Calculated properties

Q: What does vdW-DF2 give for a 2D sheet of CdI2-type hafnium disulphide (2 layers)?
A: The electron affinity (EA) is 5.4 eV.